{"formula": "Sr2Nb2O7", "sg": "P41212, tetragonal", "xc": "r²SCAN+rVV10", "formation energy [eV/atom]": -3.2}
{"formula": "MoGaB", "sg": "Cmcm", "xc": "r2SCAN", "magnetic moment [μB/atom]": 0.0}
{"formula": "Pb3As2S8", "sg": "R-3c, rhombohedral", "case": "(01-12)-oriented surface", "xc": "r2SCAN", "ionization potential [eV]": 5.9}
{"formula": "Ni10Co5O16", "sg": "R-3m, rhombohedral", "xc": "r²SCAN+U", "calculated least direct gap [eV]": 2.09}
{"formula": "chalcopyrite CaGeN2", "xc": "DD-RSH-CAM", "calculated band gap by DD-RSH-CAM [eV]": 4.57}
{"formula": "Be2SnGe2As2Te", "sg": "P-4m2, tetragonal", "xc": "G0W0 with spin-orbit coupling", "calculated band gap [eV]": 0.5}
{"formula": "TlCu12Al11Te12S12", "sg": "P1, triclinic", "xc": "B3LYP", "formation energy [eV/atom]": -0.7}
{"formula": "Hf2TaO2N3", "sg": "Cmcm, orthorhombic", "xc": "r2SCAN", "magnetic moment [μB/atom]": 0.0}
{"formula": "Hf14Ru20Ga11", "sg": "I4/m", "xc": "r2SCAN", "magnetic moment [μB/atom]": 0.0}
{"formula": "PbS", "sg": "Pnma, orthorhombic", "xc": "G₀W₀@r²SCAN (with r²SCAN's spin-orbit coupling added)", "calculated least direct gap by G0W0 with spin-orbit coupling [eV]": 1.41, "calculated excess of the least direct gap over the band gap by G0W0 with spin-orbit coupling [eV]": 0.00}
{"formula": "K5Bi4SbS10", "sg": "R-3m, rhombohedral", "xc": "r²SCAN+rVV10", "calculated band gap [eV]": 1.1}
{"formula": "Ti2W3N6", "sg": "P63/mcm, hexagonal", "xc": "r2SCAN", "volume [Å³/atom]": 10}
{"formula": "CoNi23Ga12Sb12", "sg": "C2/m, monoclinic", "xc": "r²SCAN+rVV10", "remark": "the magnetic order is undecided", "largest atomic moment [μB]": 0.62, "magnetisation [T]": 0.01, "size of the spin polarisation at Fermi level [%]": 2, "lead of parallel spins over the best other order [meV per magnetic atom]": 0.0}
{"formula": "SmPd2Pb", "sg": "P63/mmc", "case": "(20-23) surface", "xc": "r2SCAN", "surface energy [J/m2]": 1.1}
{"formula": "Sr3Sb2O6", "sg": "R-3, rhombohedral", "xc": "r2SCAN", "formation energy [eV/atom]": -2.4}
{"formula": "GeSb4Te4", "sg": "P-3m1, trigonal", "xc": "r²SCAN+rVV10", "mean surface energy of the equilibrium shape [J/m²]": 0.34, "share of the equilibrium shape on its main form of face [%]": 46, "flatness of the equilibrium shape": 2.2, "elongation of the equilibrium shape": 1, "sphericity of the equilibrium shape": 0.82, "formation energy of a 5 nm particle [eV per atom]": 0.022}
{"formula": "Al2Ti5N3", "sg": "R-3m", "case": "(10-11) surface", "xc": "r2SCAN", "surface energy [J/m2]": 2.0}
{"formula": "Cd2Si3Se8", "sg": "P-4", "case": "Al on Si's site", "xc": "r²SCAN, against HSE06's band edges", "dopant acceptor level above the valence-band top [eV]": 0.64, "defect's deepest level, from the nearer band edge [eV]": 0.64}
{"formula": "Sc7In3S12", "sg": "P-1", "xc": "PBEsol", "mean surface energy of the equilibrium shape [J/m²]": 0.30, "share of the equilibrium shape on its main form of face [%]": 63, "flatness of the equilibrium shape": 3.49, "elongation of the equilibrium shape": 1.03, "sphericity of the equilibrium shape": 0.69, "formation energy of a 5 nm particle [eV per atom]": -1.565}
{"formula": "Ca2CdAs2", "sg": "Cmc21, orthorhombic", "xc": "r2SCAN", "magnetic moment [μB/atom]": 0.0}
{"formula": "CaSn(PO4)2", "sg": "C2/m, monoclinic", "xc": "r2SCAN", "shear modulus [GPa]": 53, "Young's modulus [GPa]": 129}
{"formula": "CaP2O6N2H6", "sg": "P-3, trigonal", "xc": "r²SCAN+rVV10", "bulk modulus [GPa]": 50}
{"formula": "Ca5Ge3O11", "sg": "C2/m", "case": "(010) surface", "xc": "r2SCAN", "surface energy [J/m2]": 0.8}
{"formula": "CsRh4ZnAs3", "sg": "P4/mmm, tetragonal", "xc": "r²SCAN+rVV10", "volume [Å³/atom]": 19}
{"formula": "W3Cu2SiC", "sg": "Fd-3m, cubic", "case": "(111)-oriented surface", "xc": "r2SCAN", "surface energy [J/m2]": 2.8}
{"formula": "AgSbO3", "sg": "R-3c, rhombohedral", "case": "(01-15)-oriented surface", "xc": "r2SCAN", "surface energy [J/m2]": 1.1}
{"formula": "Y2ScS4", "sg": "I4/mmm, tetragonal", "xc": "r2SCAN", "volume [Å³/atom]": 23}
{"formula": "Li4MgZr3N6", "sg": "P3, trigonal", "xc": "r2SCAN", "formation energy [eV/atom]": -1.3}
{"formula": "Bi2TeS2", "sg": "R3m, rhombohedral", "xc": "HSE06", "calculated band gap [eV]": 1.0}
{"formula": "RbNa2Th6Mg8P8N6H", "sg": "I4/mmm, tetragonal", "xc": "r2SCAN", "volume [Å³/atom]": 20}
{"formula": "Y3Si2", "sg": "R-3, rhombohedral", "case": "(11-26)-oriented surface", "xc": "r2SCAN", "surface energy [J/m2]": 1.2}
{"formula": "BaSc2TiRu2Ge", "sg": "P4/nmm, tetragonal", "xc": "r2SCAN", "bulk modulus [GPa]": 66}